formula & symmetry & system & measured & functional & remark & result \\
\hline
Ni₄Bi₃Sb & P6̄m2, No. 187 & - & - & PBEsol & - & calculated density 11.11 g cm⁻³; average distance from each atom to its closest neighbor 2.606 angstrom; a 4.051 angstrom; c-axis lattice parameter 10.34 angstrom; ⟨dNN⟩ (Ni site, 8-fold coordination) 2.651 angstrom \\
SnC & P3m1 & - & - & rev-vdW-DF2 & - & calculated density 6.492 g cm⁻³; average distance from each atom to its closest neighbor 2.067 angstrom; a 3.143 angstrom; c-axis lattice parameter 11.73 angstrom; average Sn-site bond length (first coordination sphere) 2.158 angstrom \\
Ag2Ga2SSe3 & P3m1 & - & - & PBE+D3(BJ) & - & calculated density 5.245 g cm⁻³; average distance from each atom to its closest neighbor 2.465 angstrom; a 3.820 angstrom; c-axis lattice parameter 15.63 angstrom; ⟨dNN⟩ (Ag site, 4-fold coordination) 2.559 angstrom \\
Hf₂CoRu₃Si₄ & C222, No. 21 & - & - & PBE & - & calculated density 9.184 g cm⁻³; average distance from each atom to its closest neighbor 2.449 angstrom; a 5.647 angstrom; unit-cell parameter b 9.428 angstrom; c-axis lattice parameter 5.648 angstrom; ⟨dNN⟩ (Ru site, 4-fold coordination) 2.339 angstrom \\
Hf₃SiO₈ & P2/m, No. 10 & - & - & PBE & - & calculated density 8.223 g cm⁻³; average distance from each atom to its closest neighbor 1.965 angstrom; a 4.694 angstrom; unit-cell parameter b 3.147 angstrom; c-axis lattice parameter 9.456 angstrom; β angle of the conventional unit cell 91.53 deg \\
ordered CuCl₀.₈Br₀.₂ & I4/mmm, No. 139 & - & - & PBEsol & - & calculated density 5.513 g cm⁻³; average distance from each atom to its closest neighbor 2.448 angstrom; a 3.608 angstrom; c-axis lattice parameter 24.96 angstrom; ⟨dNN⟩ (Cu site, 6-fold coordination) 2.533 angstrom \\
GaB₃N₂P₂ & Imm2, No. 44 & - & - & PBE+D3(BJ) & - & calculated density 2.801 g cm⁻³; average distance from each atom to its closest neighbor 1.705 angstrom; a 3.001 angstrom; c-axis lattice parameter 5.092 angstrom; ⟨dNN⟩ (Ga site, 3-fold coordination) 1.863 angstrom \\
W₄Nb₃ & C2/m, No. 12 & - & - & PBEsol & - & calculated density 14.74 g cm⁻³; average distance from each atom to its closest neighbor 2.756 angstrom; a 9.618 angstrom; unit-cell parameter b 4.511 angstrom; c-axis lattice parameter 5.294 angstrom; β angle of the conventional unit cell 95.77 deg \\
NbW & Cmm2, No. 35 & - & - & PBEsol & - & calculated density 13.96 g cm⁻³; average distance from each atom to its closest neighbor 2.746 angstrom; a 3.194 angstrom; unit-cell parameter b 4.529 angstrom; c-axis lattice parameter 13.65 angstrom; average Nb-site bond length (first coordination sphere) 2.937 angstrom \\
Pb₂HfSnO₆ & P4/mmm, No. 123 & - & - & LDA & - & calculated density 10.02 g cm⁻³; average distance from each atom to its closest neighbor 2.190 angstrom; a 4.072 angstrom; c-axis lattice parameter 8.071 angstrom; ⟨dNN⟩ (Sn site, 6-fold coordination) 2.026 angstrom \\
La₂GaScO₆ & R3̄, No. 148 & - & - & LDA & - & calculated density 6.750 g cm⁻³; average distance from each atom to its closest neighbor 2.052 angstrom; a 5.587 angstrom; c-axis lattice parameter 13.34 angstrom; ⟨dNN⟩ (Sc site, 6-fold coordination) 2.045 angstrom \\
LiNb2O5 & Pmmn & - & - & PBE+D3(BJ) & - & calculated density 4.611 g cm⁻³; average distance from each atom to its closest neighbor 1.913 angstrom; a 4.062 angstrom; unit-cell parameter b 12.15 angstrom; c-axis lattice parameter 3.981 angstrom; average Nb-site bond length (first coordination sphere) 1.798 angstrom \\
Hf₃GeO₈ & P4̄m2, No. 115 & - & - & PBEsol & - & calculated density 9.576 g cm⁻³; average distance from each atom to its closest neighbor 1.998 angstrom; a 3.496 angstrom; c-axis lattice parameter 10.44 angstrom; ⟨dNN⟩ (Ge site, 4-fold coordination) 1.961 angstrom \\
CdHgAsI & R3m, No. 160 & - & - & PBE & - & calculated density 6.041 g cm⁻³; average distance from each atom to its closest neighbor 2.724 angstrom; a 4.593 angstrom; c-axis lattice parameter 23.24 angstrom; ⟨dNN⟩ (I site, 4-fold coordination) 3.175 angstrom \\
BaSrNb₂O₆ & P4/mmm, No. 123 & - & - & PBEsol & - & calculated density 6.345 g cm⁻³; average distance from each atom to its closest neighbor 2.189 angstrom; a 5.728 angstrom; c-axis lattice parameter 4.041 angstrom; ⟨dNN⟩ (Nb site, 6-fold coordination) 2.024 angstrom \\
Ti3TaSi2Ge2 & Pmmm & - & - & r²SCAN & - & calculated density 7.018 g cm⁻³; average distance from each atom to its closest neighbor 2.603 angstrom; a 3.641 angstrom; unit-cell parameter b 4.566 angstrom; c-axis lattice parameter 7.485 angstrom; ⟨dNN⟩ (Ta site, 12-fold coordination) 2.837 angstrom \\
Ti2TaVS8 & Cmm2 & - & - & PBEsol & - & calculated density 4.326 g cm⁻³; average distance from each atom to its closest neighbor 2.333 angstrom; a 8.205 angstrom; unit-cell parameter b 8.261 angstrom; c-axis lattice parameter 6.615 angstrom; ⟨dNN⟩ (S site, 3-fold coordination) 2.382 angstrom \\
Al & Ia-3d & - & Al (phase not stated): density = 2.7 g/cm³ (293 K, cubic) & LDA & - & calculated density 1.984 g cm⁻³; average distance from each atom to its closest neighbor 2.518 angstrom; a 7.122 angstrom; ⟨dNN⟩ (Al site, 4-fold coordination) 2.660 angstrom \\
Fe9Ga2Ge & I4/mmm & - & - & PBE & - & calculated density 8.238 g cm⁻³; average distance from each atom to its closest neighbor 2.494 angstrom; a 4.121 angstrom; c-axis lattice parameter 16.97 angstrom; ⟨dNN⟩ (Ge site, 8-fold coordination) 2.486 angstrom \\
ordered HgS₀.₅Te₀.₅ & R3̄m, No. 166 & P = 3 GPa & - & PBEsol & - & calculated density 10.21 g cm⁻³; average distance from each atom to its closest neighbor 2.789 angstrom; minimum Hg–neighbor distance d_min 2.738 angstrom \\
Sc₂FeAlO₆ & C2/m, No. 12 & - & - & PBEsol & - & calculated density 4.404 g cm⁻³; average distance from each atom to its closest neighbor 1.875 angstrom; a 5.529 angstrom; unit-cell parameter b 5.041 angstrom; c-axis lattice parameter 7.271 angstrom; β angle of the conventional unit cell 91.00 deg \\
Cs2TaNbO6 & P4/mmm & - & - & LDA & - & calculated density 7.864 g cm⁻³; average distance from each atom to its closest neighbor 2.198 angstrom; a 4.064 angstrom; c-axis lattice parameter 8.128 angstrom; ⟨dNN⟩ (Cs site, 12-fold coordination) 2.874 angstrom \\
FeSO₄ & Cmcm, No. 63 & - & density = 3.65 g/cm³ (α, CrVO4 type, powder, X-ray density) & PBEsol & - & calculated density 3.784 g cm⁻³; average distance from each atom to its closest neighbor 1.576 angstrom; a 5.376 angstrom; unit-cell parameter b 8.015 angstrom; c-axis lattice parameter 6.188 angstrom; ⟨dNN⟩ (S site, 2-fold coordination) 1.473 angstrom \\
Sr₂ZrTiO₆ & P4mm, No. 99 & - & - & PBEsol & - & calculated density 5.231 g cm⁻³; average distance from each atom to its closest neighbor 2.100 angstrom; a 4.000 angstrom \\
Zr₅WN₆ & C2/m, No. 12 & - & - & PBEsol & - & calculated density 8.745 g cm⁻³; average distance from each atom to its closest neighbor 2.233 angstrom; a 10.08 angstrom; unit-cell parameter b 4.513 angstrom; c-axis lattice parameter 6.369 angstrom; β angle of the conventional unit cell 108.4 deg \\
CaHoPd₂ & Fm3̄m, No. 225 & (001) plane strained biaxially by -1.5% & - & PBEsol & not the ground state & calculated density 8.493 g cm⁻³; average distance from each atom to its closest neighbor 2.983 angstrom; shortest Ho–neighbor distance in the first coordination shell 2.983 angstrom; longest center-to-vertex distance in the Ho coordination polyhedron 2.983 angstrom; ε⊥ (normal to the (001) plane) 1.581 % \\
Ca₂AuAg & Fm3̄m, No. 225 & - & - & LDA & - & calculated density 7.222 g cm⁻³; average distance from each atom to its closest neighbor 3.063 angstrom; a 7.075 angstrom; ⟨dNN⟩ (Ca site, 8-fold coordination) 3.063 angstrom \\
Hg4STe2Se & Pmm2 & - & - & r²SCAN & - & calculated density 7.668 g cm⁻³; average distance from each atom to its closest neighbor 2.684 angstrom; a 4.482 angstrom; unit-cell parameter b 8.977 angstrom; c-axis lattice parameter 6.289 angstrom; ⟨dNN⟩ (Hg site, 4-fold coordination) 2.742 angstrom \\
HfSi₂N₄ & I4̄2d, No. 122 & - & - & PBE & - & calculated density 6.486 g cm⁻³; average distance from each atom to its closest neighbor 1.797 angstrom; a 7.127 angstrom; c-axis lattice parameter 5.861 angstrom; ⟨dNN⟩ (Hf site, 4-fold coordination) 2.121 angstrom \\
LuF₃ & P3̄m1, No. 164 & -3.6% uniaxial deformation along [0001] & unstrained LuF3 (Pnma): density = 8.44 g/cm³ & PBE & - & calculated density 7.183 g cm⁻³; avg. transverse strain εT 0.362 % \\
zinc blende CdTe & - & -2.4% uniaxial deformation along [110] & unstrained CdTe (F-43m): density = 5.86 g/cm³ (300 K) & r²SCAN & - & calculated density 5.700 g cm⁻³; average distance from each atom to its closest neighbor 2.829 angstrom; shortest Cd–neighbor distance in the first coordination shell 2.829 angstrom; longest center-to-vertex distance in the Cd coordination polyhedron 2.836 angstrom; avg. transverse strain εT 0.797 % \\
CaHgBi & F4̄3m, No. 216 & - & - & PBEsol & - & calculated density 8.174 g cm⁻³; average distance from each atom to its closest neighbor 3.096 angstrom; a 7.149 angstrom; ⟨dNN⟩ (Hg site, 8-fold coordination) 3.096 angstrom \\